First-principles data

At the PET-MAD-S 1.6 (machine-learned potential) level, In$_{5}$Sb$_{3}$Te$_{3}$ [Pmm2, No. 25] shows a ΔH$_{f}$ of -0.33 eV atom⁻¹.
At the SCAN level, HfO$_{5}$W [Amm2, No. 38] (remark: doubtful: it includes the strain energy of another functional's geometry) shows a ΔH$_{f}$ of -2.82 eV atom⁻¹.
According to HSE06 hybrid DFT, Ti2Pd3Ag [P4mm] (remark: doubtful: it includes the strain energy of another functional's geometry) has a ΔH$_{f}$ of -0.61 eV atom⁻¹.
According to HSE06 hybrid DFT, AlNiPdTi [F$\bar{4}$3m, No. 216] has a ΔH$_{f}$ of -0.73 eV atom⁻¹.
According to MACE-MPA-0 (machine-learned potential), IrNiPtV [Pmmm, No. 47] has a ΔH$_{f}$ of -0.39 eV atom⁻¹.
At the r2SCAN meta-GGA level, Hf$_{2}$N$_{3}$W [Immm, No. 71] shows a ΔH$_{f}$ of -1.23 eV atom⁻¹.
At the vdW-DF-cx level, HfN$_{2}$Sn$_{2}$Zr$_{3}$ [P3m1, No. 156] (remark: doubtful: it includes the strain energy of another functional's geometry) shows a ΔH$_{f}$ of -1.36 eV atom⁻¹.
According to PET-OMAD-S (machine-learned potential), Al$_{2}$Cs$_{2}$P$_{2}$S [C2/m, No. 12] has a ΔH$_{f}$ of -0.81 eV atom⁻¹.